Relaxed structures from a DFT study of Cr at the coincidence interface of Cu(111) with Si-terminated 3C-SiC(111)

They can include metastable forms and reference structures, such as a clean host or a free molecule. Learned potentials proposed many of the starting structures, and made any amorphous part.

A periodic cell (C36CrCu90Si36, net moment 3.2 μB), relaxed in r2SCAN with the first 31 atoms held:
163
Lattice="8.8487 2.1895 0 -6.3205 6.5684 0 0 0 24.6907" pbc="T T T"
Si -6.311 6.565 21.035
Si -2.102 2.193 21.056
Si 0.854 2.906 21.062
Si 3.801 3.646 21.059
Si -4.214 4.379 21.062
Si -1.255 5.106 21.078
Si 1.691 5.828 21.056
Si -3.354 7.295 21.056
Si -0.404 8.031 21.062
C 4.23 1.941 21.624
C 2.111 4.128 21.624
C 5.064 4.869 21.624
C 1.278 1.195 21.674
C 7.186 2.686 21.674
C -0.829 3.401 21.689
C -2.945 5.589 21.689
C 0.008 6.327 21.689
C 2.941 7.057 21.674
Cu 1.317 2.078 23.549
Cu -1.25 2.238 23.498
Cu 6.401 2.279 23.549
Cu -0.014 4.308 23.487
Cu -2.566 4.429 23.487
Cu -3.741 6.535 23.498
Cu 1.226 6.544 23.498
Cu -6.311 6.565 23.499
Cu -1.185 6.579 23.487
Cu 3.686 6.581 23.549
Cu 3.895 2.175 23.578
Cu 2.481 4.3 23.578
Cu 5.029 4.463 23.578
Cu 0.024 1.433 0.905
Cu 2.587 1.439 0.91
Cu 5.13 1.439 0.902
Cu -1.247 3.632 0.881
Cu 1.287 3.599 0.905
Cu 3.832 3.628 0.921
Cu 6.351 3.645 0.912
Cu -5.011 5.835 0.902
Cu -2.473 5.837 0.877
Cu 0.049 5.795 0.878
Cu 2.561 5.8 0.912
Cu 5.083 5.847 0.908
Cu 1.319 7.995 0.9
Cu 1.341 0.693 2.969
Cu -2.46 2.888 2.97
Cu 0.063 2.876 2.967
Cu 2.601 2.876 2.978
Cu 5.135 2.88 2.978
Cu 7.657 2.878 2.97
Cu -3.713 5.084 2.963
Cu -1.189 5.07 2.955
Cu 1.337 5.06 2.966
Cu 3.866 5.074 2.979
Cu -2.44 7.262 2.963
Cu 0.086 7.252 2.961
Cu 2.608 7.26 2.967
Cu -1.165 2.133 5.035
Cu 1.369 2.129 5.032
Cu 3.904 2.132 5.034
Cu 6.428 2.13 5.032
Cu -2.419 4.328 5.032
Cu 0.108 4.316 5.033
Cu 2.637 4.312 5.033
Cu 5.16 4.324 5.037
Cu -6.211 6.512 5.025
Cu -3.672 6.52 5.027
Cu -1.146 6.513 5.03
Cu 1.378 6.502 5.025
Cu 3.905 6.516 5.026
Cu 0.137 1.382 7.083
Cu 2.682 1.389 7.104
Cu 5.2 1.391 7.112
Cu -1.127 3.573 7.099
Cu 1.412 3.555 7.106
Cu 3.933 3.565 7.117
Cu 6.446 3.576 7.101
Cu 2.675 5.75 7.08
Cu -4.906 5.772 7.07
Cu -2.374 5.776 7.102
Cu 0.148 5.755 7.094
Cu 5.193 5.767 7.097
Cu 1.405 7.946 7.071
Cu 1.442 0.647 9.127
Cu 7.743 2.824 9.116
Cu -3.608 5.037 9.135
Cu 1.445 4.984 9.146
Cu 0.188 7.193 9.143
Cu 2.714 7.201 9.101
Cu -2.375 2.841 9.165
Cu 0.159 2.81 9.156
Cu 2.722 2.807 9.226
Cu 5.223 2.831 9.222
Cu -1.077 5.007 9.167
Cu 3.963 5.01 9.166
Cu -2.328 7.219 9.206
Cu -6.143 6.467 11.127
Cu 6.559 2.015 11.217
Cu -1.127 2.065 11.214
Cu 1.401 2.103 11.25
Cu 1.524 6.413 11.159
Cu -3.628 6.492 11.206
Cu 4.04 6.494 11.174
Cu 0.218 4.232 11.272
Cu -2.314 4.314 11.262
Cu 2.762 4.29 11.299
Cu 5.288 4.31 11.32
Cu -1.013 6.383 11.257
Cr 4.048 2.037 11.594
Si 8.82 2.2 13.443
Si 0.824 2.949 13.446
Si -4.214 4.401 13.449
Si 6.731 4.388 13.444
Si -1.283 5.117 13.431
Si 1.677 5.854 13.444
Si -0.417 8.016 13.446
Si 2.875 0.711 13.464
Si 3.77 3.731 13.481
C 4.18 1.965 14.001
C 1.222 1.235 14.117
C 7.139 2.683 14.11
C -0.861 3.42 14.116
C 2.083 4.161 14.131
C 5.056 4.895 14.128
C -2.96 5.609 14.124
C -0.014 6.327 14.11
C 2.941 7.07 14.108
Si 1.243 1.227 16.004
Si 4.197 1.958 15.977
Si 7.152 2.68 16
Si -0.854 3.416 16.009
Si 2.095 4.153 16.017
Si 5.051 4.882 16.017
Si -2.96 5.605 16.01
Si -0.007 6.331 16.003
Si 2.943 7.065 16
C -0.437 1.71 16.632
C 2.52 2.44 16.615
C 5.463 3.166 16.613
C -2.535 3.906 16.645
C 0.409 4.631 16.641
C 3.364 5.365 16.638
C -4.645 6.094 16.63
C -1.694 6.829 16.616
C 1.256 7.548 16.627
Si -0.425 1.706 18.523
Si 2.53 2.434 18.524
Si 5.473 3.164 18.524
Si -2.531 3.9 18.539
Si 0.418 4.624 18.537
Si 3.368 5.358 18.532
Si -4.637 6.086 18.522
Si -1.685 6.821 18.529
Si 1.263 7.544 18.521
C -0.001 0.003 19.143
C 5.906 1.464 19.15
C -2.105 2.193 19.148
C 0.841 2.914 19.149
C 3.791 3.652 19.142
C -3.372 7.296 19.148
C -4.219 4.389 19.155
C -1.265 5.116 19.166
C 1.681 5.845 19.152

A periodic cell (C36CrCu90Si36, net moment 3.3 μB), relaxed in r2SCAN with the first 31 atoms held:
163
Lattice="8.8487 2.1895 0 -6.3205 6.5684 0 0 0 24.6907" pbc="T T T"
Si -6.311 6.565 21.035
Si -2.102 2.193 21.056
Si 0.854 2.906 21.062
Si 3.801 3.646 21.059
Si -4.214 4.379 21.062
Si -1.255 5.106 21.078
Si 1.691 5.828 21.056
Si -3.354 7.295 21.056
Si -0.404 8.031 21.062
C 4.23 1.941 21.624
C 2.111 4.128 21.624
C 5.064 4.869 21.624
C 1.278 1.195 21.674
C 7.186 2.686 21.674
C -0.829 3.401 21.689
C -2.945 5.589 21.689
C 0.008 6.327 21.689
C 2.941 7.057 21.674
Cu 1.317 2.078 23.549
Cu -1.25 2.238 23.498
Cu 6.401 2.279 23.549
Cu -0.014 4.308 23.487
Cu -2.566 4.429 23.487
Cu -3.741 6.535 23.498
Cu 1.226 6.544 23.498
Cu -6.311 6.565 23.499
Cu -1.185 6.579 23.487
Cu 3.686 6.581 23.549
Cu 3.895 2.175 23.578
Cu 2.481 4.3 23.578
Cu 5.029 4.463 23.578
Cu -0.001 1.383 0.902
Cu 2.563 1.389 0.909
Cu 5.104 1.391 0.901
Cu 1.264 3.549 0.901
Cu -1.271 3.583 0.881
Cu 3.808 3.581 0.92
Cu 6.325 3.596 0.916
Cu 0.026 5.746 0.874
Cu -5.034 5.785 0.907
Cu -2.497 5.787 0.88
Cu 2.539 5.752 0.912
Cu 5.06 5.799 0.912
Cu 1.294 7.946 0.9
Cu 1.295 0.598 2.973
Cu -2.506 2.792 2.974
Cu 0.017 2.778 2.964
Cu 2.553 2.78 2.977
Cu 5.085 2.785 2.978
Cu 7.612 2.782 2.97
Cu -3.76 4.989 2.973
Cu -1.235 4.973 2.952
Cu 1.288 4.964 2.961
Cu 3.819 4.979 2.98
Cu -2.489 7.165 2.965
Cu 0.036 7.157 2.955
Cu 2.559 7.165 2.969
Cu -1.231 1.989 5.037
Cu 1.3 1.987 5.037
Cu 3.829 1.988 5.036
Cu 6.357 1.988 5.024
Cu -2.486 4.184 5.039
Cu 0.037 4.168 5.029
Cu 2.563 4.174 5.028
Cu 5.087 4.182 5.038
Cu -3.742 6.378 5.039
Cu -1.218 6.365 5.027
Cu 1.304 6.361 5.016
Cu 3.833 6.375 5.03
Cu 2.571 8.561 5.03
Cu 0.051 1.194 7.101
Cu 2.581 1.202 7.124
Cu -1.212 3.375 7.115
Cu 1.313 3.366 7.108
Cu 3.826 3.381 7.11
Cu 6.357 3.389 7.088
Cu -4.996 5.585 7.083
Cu -2.466 5.581 7.111
Cu 0.054 5.558 7.082
Cu 2.574 5.566 7.075
Cu 5.099 5.58 7.096
Cu -1.215 7.766 7.092
Cu 1.313 7.762 7.06
Cu 7.621 2.593 9.113
Cu 1.325 4.75 9.145
Cu 0.074 6.954 9.113
Cu 2.594 6.973 9.095
Cu 1.337 0.396 9.174
Cu -2.495 2.602 9.162
Cu 0.066 2.558 9.213
Cu 2.575 2.579 9.248
Cu 5.099 2.606 9.153
Cu -3.713 4.793 9.15
Cu -1.188 4.764 9.176
Cu 3.834 4.791 9.158
Cu -2.446 6.987 9.187
Cu 1.383 6.154 11.144
Cu 2.514 8.352 11.133
Cu -1.304 1.8 11.205
Cu 6.345 1.758 11.153
Cu -1.146 6.137 11.23
Cu 3.902 6.242 11.193
Cu -2.435 3.987 11.297
Cu 0.1 3.967 11.279
Cu 2.629 4.015 11.322
Cu 5.086 4.002 11.275
Cu -3.669 6.146 11.253
Cu 3.895 1.789 11.359
Cr 1.294 1.662 11.54
Si -0.022 0.069 13.43
Si 5.9 1.505 13.447
Si -2.105 2.259 13.438
Si -4.198 4.44 13.435
Si -1.268 5.171 13.441
Si 1.708 5.917 13.447
Si 2.972 0.785 13.459
Si 0.823 3.09 13.501
Si 3.805 3.703 13.462
C 1.259 1.319 14.013
C 4.223 2 14.121
C 7.157 2.737 14.102
C -0.865 3.484 14.143
C 2.131 4.228 14.139
C 5.063 4.927 14.116
C -2.948 5.658 14.117
C 0.01 6.377 14.111
C 2.967 7.136 14.098
Si 1.267 1.279 15.976
Si 4.224 1.987 16.014
Si 7.164 2.719 15.995
Si -0.847 3.462 16.023
Si 2.121 4.195 16.024
Si 5.063 4.912 16.012
Si -2.944 5.645 16.009
Si 0.008 6.367 16.005
Si 2.958 7.108 15.993
C -0.416 1.747 16.612
C 2.533 2.476 16.62
C 5.485 3.205 16.634
C -2.529 3.942 16.646
C 0.428 4.665 16.645
C 3.381 5.408 16.639
C -4.632 6.143 16.608
C -1.676 6.852 16.64
C 1.272 7.585 16.624
Si -0.412 1.727 18.517
Si 2.535 2.454 18.527
Si 5.486 3.188 18.53
Si -2.525 3.921 18.54
Si 0.428 4.645 18.54
Si 3.377 5.381 18.533
Si -4.629 6.113 18.515
Si -1.673 6.835 18.537
Si 1.271 7.565 18.519
C 0.007 0.022 19.139
C 2.957 0.746 19.148
C -2.093 2.213 19.148
C 3.798 3.671 19.141
C 5.914 1.482 19.153
C 0.848 2.933 19.151
C -4.212 4.412 19.153
C -1.256 5.13 19.171
C 1.689 5.865 19.153

A periodic cell (C36CrCu90Si36, net moment 3.8 μB), relaxed in r2SCAN with the first 31 atoms held:
163
Lattice="8.8487 2.1895 0 -6.3205 6.5684 0 0 0 24.6907" pbc="T T T"
Si -6.311 6.565 21.035
Si -2.102 2.193 21.056
Si 0.854 2.906 21.062
Si 3.801 3.646 21.059
Si -4.214 4.379 21.062
Si -1.255 5.106 21.078
Si 1.691 5.828 21.056
Si -3.354 7.295 21.056
Si -0.404 8.031 21.062
C 4.23 1.941 21.624
C 2.111 4.128 21.624
C 5.064 4.869 21.624
C 1.278 1.195 21.674
C 7.186 2.686 21.674
C -0.829 3.401 21.689
C -2.945 5.589 21.689
C 0.008 6.327 21.689
C 2.941 7.057 21.674
Cu 1.317 2.078 23.549
Cu -1.25 2.238 23.498
Cu 6.401 2.279 23.549
Cu -0.014 4.308 23.487
Cu -2.566 4.429 23.487
Cu -3.741 6.535 23.498
Cu 1.226 6.544 23.498
Cu -6.311 6.565 23.499
Cu -1.185 6.579 23.487
Cu 3.686 6.581 23.549
Cu 3.895 2.175 23.578
Cu 2.481 4.3 23.578
Cu 5.029 4.463 23.578
Cu -0.001 1.452 0.899
Cu 2.565 1.457 0.908
Cu 5.107 1.455 0.902
Cu -1.271 3.649 0.876
Cu 1.264 3.617 0.902
Cu 3.809 3.646 0.918
Cu 6.328 3.662 0.908
Cu 0.026 5.812 0.875
Cu 2.537 5.818 0.907
Cu -5.034 5.853 0.899
Cu -2.495 5.854 0.873
Cu 5.058 5.865 0.902
Cu 1.295 8.013 0.899
Cu -1.234 5.106 2.946
Cu 1.293 0.731 2.96
Cu -2.507 2.924 2.961
Cu 0.017 2.912 2.958
Cu 2.557 2.911 2.972
Cu 5.09 2.916 2.971
Cu 7.612 2.914 2.963
Cu -3.758 5.12 2.954
Cu 1.291 5.095 2.958
Cu 3.82 5.109 2.971
Cu -2.486 7.296 2.959
Cu 0.04 7.287 2.956
Cu 2.562 7.294 2.959
Cu -1.235 2.188 5.022
Cu 1.299 2.183 5.02
Cu 3.84 2.184 5.026
Cu 6.363 2.183 5.024
Cu -2.486 4.38 5.022
Cu 0.038 4.37 5.022
Cu 2.569 4.365 5.022
Cu 5.091 4.376 5.027
Cu -6.28 6.561 5.011
Cu -3.745 6.572 5.013
Cu -1.214 6.564 5.023
Cu 1.309 6.553 5.016
Cu 3.839 6.567 5.012
Cu 0.04 1.446 7.058
Cu 2.587 1.461 7.081
Cu 5.118 1.459 7.097
Cu -1.218 3.645 7.095
Cu 1.315 3.629 7.086
Cu 3.843 3.638 7.103
Cu 6.359 3.648 7.087
Cu -4.998 5.837 7.057
Cu -2.47 5.846 7.08
Cu 0.059 5.822 7.088
Cu 2.59 5.819 7.063
Cu 5.107 5.838 7.086
Cu 1.318 8.009 7.061
Cu 1.325 0.729 9.1
Cu 0.049 2.884 9.135
Cu 7.627 2.893 9.1
Cu -3.721 5.129 9.126
Cu 1.349 5.074 9.132
Cu 0.082 7.268 9.144
Cu 2.608 7.279 9.093
Cu -2.482 2.927 9.161
Cu 2.592 2.907 9.181
Cu 5.117 2.92 9.186
Cu -1.207 5.111 9.159
Cu 3.866 5.101 9.154
Cu -2.446 7.316 9.154
Cu -6.256 6.558 11.11
Cu -1.262 2.117 11.178
Cu 6.381 2.106 11.216
Cu 1.309 2.17 11.229
Cu 1.416 6.537 11.175
Cu -3.722 6.623 11.178
Cu 3.925 6.595 11.182
Cu -2.483 4.404 11.263
Cr 0.075 4.353 11.313
Cu 2.677 4.378 11.292
Cu 5.15 4.361 11.349
Cu -1.199 6.576 11.263
Cu 3.859 2.19 11.365
Si 2.936 0.739 13.448
Si -4.195 4.377 13.444
Si 6.75 4.365 13.444
Si 1.681 5.828 13.446
Si 2.524 8.749 13.438
Si 0.846 2.924 13.47
Si 3.797 3.655 13.467
Si -1.279 5.119 13.459
Si -0.435 8.007 13.453
C 1.253 1.215 14.108
C 4.208 1.945 14.113
C 7.159 2.662 14.101
C -0.848 3.408 14.112
C 2.113 4.135 14.126
C 5.069 4.865 14.11
C -2.955 5.606 14.115
C 0 6.318 14.126
C 2.956 7.046 14.092
Si 1.263 1.216 16.002
Si 4.214 1.945 16.013
Si 7.164 2.669 15.998
Si -0.84 3.407 16.011
Si 2.115 4.135 16.019
Si 5.065 4.863 16.011
Si -2.948 5.598 16.009
Si 0.004 6.322 16.015
Si 2.956 7.05 15.994
C -0.422 1.7 16.626
C 2.529 2.429 16.636
C 5.483 3.159 16.632
C -2.524 3.895 16.637
C 0.426 4.619 16.641
C 3.379 5.352 16.634
C -4.634 6.081 16.627
C -1.681 6.811 16.64
C 1.272 7.538 16.627
Si -0.417 1.701 18.521
Si 2.534 2.428 18.532
Si 5.485 3.161 18.53
Si -2.524 3.893 18.536
Si 0.427 4.616 18.538
Si 3.377 5.35 18.531
Si -4.63 6.079 18.521
Si -1.677 6.81 18.537
Si 1.271 7.538 18.521
C 3.798 3.646 19.145
C -6.314 6.566 19.142
C -2.096 2.189 19.151
C 0.846 2.909 19.155
C -4.212 4.383 19.154
C -1.258 5.107 19.17
C 1.688 5.84 19.152
C -3.366 7.289 19.152
C -0.407 8.027 19.154

A periodic cell (C36CrCu90Si36, net moment 3.7 μB), relaxed in r2SCAN with the first 31 atoms held:
163
Lattice="8.8487 2.1895 0 -6.3205 6.5684 0 0 0 24.6907" pbc="T T T"
Si -6.311 6.565 21.035
Si -2.102 2.193 21.056
Si 0.854 2.906 21.062
Si 3.801 3.646 21.059
Si -4.214 4.379 21.062
Si -1.255 5.106 21.078
Si 1.691 5.828 21.056
Si -3.354 7.295 21.056
Si -0.404 8.031 21.062
C 4.23 1.941 21.624
C 2.111 4.128 21.624
C 5.064 4.869 21.624
C 1.278 1.195 21.674
C 7.186 2.686 21.674
C -0.829 3.401 21.689
C -2.945 5.589 21.689
C 0.008 6.327 21.689
C 2.941 7.057 21.674
Cu 1.317 2.078 23.549
Cu -1.25 2.238 23.498
Cu 6.401 2.279 23.549
Cu -0.014 4.308 23.487
Cu -2.566 4.429 23.487
Cu -3.741 6.535 23.498
Cu 1.226 6.544 23.498
Cu -6.311 6.565 23.499
Cu -1.185 6.579 23.487
Cu 3.686 6.581 23.549
Cu 3.895 2.175 23.578
Cu 2.481 4.3 23.578
Cu 5.029 4.463 23.578
Cu -0.009 1.453 0.897
Cu 2.558 1.459 0.908
Cu 5.1 1.457 0.902
Cu 1.256 3.618 0.902
Cu 3.802 3.647 0.92
Cu -1.279 3.65 0.874
Cu 6.319 3.663 0.908
Cu 0.019 5.813 0.874
Cu 2.53 5.819 0.908
Cu -5.041 5.856 0.897
Cu -2.503 5.856 0.874
Cu 5.05 5.866 0.902
Cu 1.288 8.012 0.897
Cu -1.25 5.107 2.944
Cu 1.276 0.736 2.958
Cu -2.524 2.925 2.959
Cu 0.001 2.914 2.956
Cu 2.542 2.914 2.975
Cu 5.075 2.918 2.974
Cu 7.595 2.913 2.957
Cu -3.775 5.122 2.955
Cu 1.277 5.097 2.958
Cu 3.804 5.111 2.975
Cu -2.502 7.3 2.958
Cu 0.026 7.288 2.955
Cu 2.55 7.298 2.957
Cu -1.259 2.182 5.01
Cu 1.274 2.191 5.023
Cu 3.816 2.188 5.03
Cu 6.34 2.18 5.023
Cu -2.512 4.382 5.017
Cu 0.015 4.373 5.018
Cu 2.545 4.369 5.031
Cu 5.069 4.38 5.03
Cu -6.302 6.567 5.01
Cu -3.773 6.58 5.008
Cu -1.239 6.566 5.017
Cu 1.295 6.559 5.009
Cu 3.817 6.57 5.021
Cu 0.011 1.453 7.06
Cu 2.551 1.472 7.08
Cu 5.085 1.452 7.099
Cu -1.252 3.631 7.071
Cu 1.278 3.642 7.099
Cu 3.814 3.644 7.109
Cu 6.327 3.64 7.081
Cu -5.032 5.844 7.059
Cu 0.04 5.835 7.069
Cu 2.563 5.824 7.079
Cu 5.078 5.842 7.099
Cu -2.515 5.851 7.07
Cu 1.294 8.018 7.059
Cu 1.292 0.731 9.106
Cu 0.027 2.881 9.147
Cu 7.602 2.916 9.107
Cu -3.796 5.121 9.145
Cu 0.054 7.313 9.146
Cu 2.557 7.288 9.105
Cu -2.54 2.896 9.16
Cu 2.558 2.92 9.184
Cu 5.074 2.917 9.184
Cr -1.238 5.106 9.191
Cu 1.325 5.082 9.158
Cu 3.821 5.097 9.182
Cu -2.501 7.337 9.159
Cu -6.297 6.565 11.118
Cu 6.348 2.134 11.219
Cu -1.301 2.163 11.185
Cu 1.244 2.209 11.219
Cu 1.342 6.521 11.181
Cu -3.756 6.632 11.182
Cu 3.863 6.593 11.214
Cu 0.025 4.345 11.312
Cu -2.526 4.396 11.311
Cu -1.211 6.578 11.311
Cu 3.807 2.195 11.358
Cu 2.569 4.381 11.353
Cu 5.082 4.362 11.357
Si 2.946 0.737 13.447
Si 6.749 4.361 13.447
Si 1.709 5.841 13.446
Si -6.312 6.566 13.443
Si 0.844 2.937 13.453
Si 3.802 3.647 13.477
Si -4.183 4.374 13.453
Si -1.255 5.106 13.451
Si -0.426 8.008 13.453
C 1.264 1.225 14.104
C 4.217 1.941 14.119
C 7.167 2.66 14.105
C -0.844 3.403 14.113
C 2.117 4.14 14.12
C 5.071 4.86 14.12
C -2.935 5.602 14.113
C 0.015 6.313 14.112
C 2.973 7.055 14.105
Si 1.27 1.219 15.999
Si 4.219 1.944 16.016
Si 7.17 2.667 16
Si -0.837 3.403 16.01
Si 2.118 4.136 16.016
Si 5.068 4.86 16.016
Si -2.939 5.597 16.009
Si 0.011 6.319 16.009
Si 2.965 7.053 15.999
C -0.417 1.698 16.627
C 2.534 2.43 16.636
C 5.488 3.157 16.636
C -2.52 3.893 16.639
C 0.429 4.617 16.639
C 3.382 5.352 16.636
C -4.625 6.084 16.626
C -1.673 6.809 16.639
C 1.277 7.536 16.627
Si -0.414 1.7 18.521
Si 2.537 2.429 18.532
Si 5.488 3.16 18.532
Si -2.521 3.893 18.537
Si 0.429 4.615 18.537
Si 3.379 5.35 18.532
Si -4.625 6.08 18.521
Si -1.673 6.809 18.537
Si 1.274 7.537 18.521
C 3.801 3.646 19.146
C -6.311 6.565 19.142
C -2.093 2.189 19.152
C 0.849 2.908 19.155
C -4.21 4.383 19.154
C -1.255 5.106 19.17
C 1.69 5.839 19.152
C -3.362 7.29 19.152
C -0.404 8.026 19.155

A periodic cell (C36CrCu90Si36, net moment 3.9 μB), relaxed in r2SCAN with the first 31 atoms held:
163
Lattice="8.8487 2.1895 0 -6.3205 6.5684 0 0 0 24.6907" pbc="T T T"
Si -6.311 6.565 21.035
Si -2.102 2.193 21.056
Si 0.854 2.906 21.062
Si 3.801 3.646 21.059
Si -4.214 4.379 21.062
Si -1.255 5.106 21.078
Si 1.691 5.828 21.056
Si -3.354 7.295 21.056
Si -0.404 8.031 21.062
C 4.23 1.941 21.624
C 2.111 4.128 21.624
C 5.064 4.869 21.624
C 1.278 1.195 21.674
C 7.186 2.686 21.674
C -0.829 3.401 21.689
C -2.945 5.589 21.689
C 0.008 6.327 21.689
C 2.941 7.057 21.674
Cu 1.317 2.078 23.549
Cu -1.25 2.238 23.498
Cu 6.401 2.279 23.549
Cu -0.014 4.308 23.487
Cu -2.566 4.429 23.487
Cu -3.741 6.535 23.498
Cu 1.226 6.544 23.498
Cu -6.311 6.565 23.499
Cu -1.185 6.579 23.487
Cu 3.686 6.581 23.549
Cu 3.895 2.175 23.578
Cu 2.481 4.3 23.578
Cu 5.029 4.463 23.578
Cu -0.005 1.443 0.899
Cu 2.559 1.449 0.907
Cu 5.102 1.448 0.902
Cu -1.275 3.642 0.874
Cu 1.258 3.609 0.9
Cu 3.804 3.639 0.917
Cu 6.322 3.655 0.908
Cu -5.041 5.845 0.9
Cu -2.502 5.847 0.874
Cu 0.021 5.805 0.875
Cu 2.531 5.812 0.908
Cu 5.052 5.857 0.901
Cu 1.289 8.005 0.9
Cu -1.247 5.091 2.945
Cu 1.283 0.713 2.962
Cu -2.515 2.908 2.957
Cu 0.007 2.897 2.957
Cu 2.545 2.896 2.969
Cu 5.079 2.899 2.969
Cu 7.6 2.899 2.963
Cu -3.772 5.1 2.955
Cu 1.279 5.08 2.958
Cu 3.809 5.093 2.97
Cu -2.499 7.28 2.958
Cu 0.029 7.27 2.958
Cu 2.549 7.279 2.964
Cu -1.246 2.165 5.022
Cu 1.284 2.159 5.018
Cu 3.821 2.16 5.02
Cu 6.346 2.157 5.023
Cu 0.017 4.349 5.019
Cu 2.551 4.342 5.02
Cu -2.505 4.354 5.021
Cu 5.081 4.354 5.016
Cu -3.762 6.539 5.012
Cu -1.236 6.54 5.025
Cu 1.291 6.528 5.023
Cu 3.815 6.538 5.02
Cu 2.553 8.729 5.017
Cu 0.029 1.421 7.069
Cu 2.566 1.412 7.069
Cu 5.088 1.43 7.095
Cu -1.244 3.612 7.093
Cu 1.285 3.602 7.082
Cu 3.834 3.614 7.084
Cu 6.348 3.616 7.077
Cu -5.025 5.795 7.061
Cu -2.492 5.801 7.09
Cu 0.026 5.794 7.09
Cu 2.557 5.776 7.083
Cu 5.081 5.804 7.086
Cu 1.297 7.979 7.063
Cu 1.287 0.66 9.11
Cu -0.013 2.845 9.15
Cu 7.612 2.859 9.104
Cu -3.749 5.088 9.142
Cu 0.054 7.241 9.139
Cu 2.567 7.234 9.104
Cu -2.529 2.887 9.154
Cr 2.579 2.859 9.234
Cu 5.127 2.884 9.173
Cu -1.226 5.043 9.178
Cu 1.276 5.053 9.156
Cu 3.828 5.088 9.172
Cu -2.438 7.234 9.161
Cu 2.544 8.701 11.121
Cu -1.325 2.097 11.188
Cu 6.345 2.059 11.204
Cu 1.359 6.476 11.18
Cu -3.757 6.596 11.184
Cu 3.882 6.555 11.208
Cu 1.201 2.129 11.273
Cu -2.502 4.348 11.274
Cu 0.016 4.29 11.27
Cu 5.066 4.306 11.325
Cu -1.197 6.476 11.269
Cu 3.844 2.115 11.428
Cu 2.556 4.345 11.402
Si 0.006 0.01 13.443
Si -2.1 2.184 13.446
Si -4.184 4.386 13.45
Si -1.257 5.113 13.43
Si 1.708 5.856 13.449
Si -0.423 8.012 13.449
Si 2.94 0.735 13.455
Si 0.834 2.951 13.469
Si 3.808 3.66 13.485
C 1.262 1.235 14.107
C 4.215 1.947 14.11
C 7.164 2.669 14.103
C -0.849 3.414 14.118
C 2.117 4.149 14.115
C 5.072 4.872 14.121
C -2.935 5.607 14.114
C 0.012 6.32 14.11
C 2.973 7.067 14.106
Si 1.268 1.226 16.003
Si 4.218 1.949 16.015
Si 7.168 2.674 15.998
Si -0.84 3.41 16.011
Si 2.117 4.143 16.017
Si 5.067 4.868 16.017
Si -2.939 5.602 16.008
Si 0.01 6.325 16.005
Si 2.964 7.061 16
C -0.418 1.705 16.627
C 2.534 2.437 16.634
C 5.486 3.163 16.633
C -2.522 3.9 16.642
C 0.428 4.623 16.638
C 3.381 5.359 16.635
C -4.626 6.091 16.628
C -1.674 6.815 16.637
C 1.275 7.542 16.626
Si -0.415 1.703 18.521
Si 2.537 2.432 18.532
Si 5.487 3.163 18.532
Si -2.522 3.896 18.538
Si 0.429 4.619 18.537
Si 3.378 5.354 18.532
Si -4.626 6.084 18.521
Si -1.673 6.813 18.536
Si 1.273 7.541 18.52
C 3.801 3.649 19.145
C -6.312 6.568 19.142
C -2.094 2.192 19.152
C 0.848 2.911 19.154
C -4.21 4.386 19.155
C -1.255 5.109 19.169
C 1.69 5.842 19.152
C -3.363 7.293 19.151
C -0.404 8.029 19.154
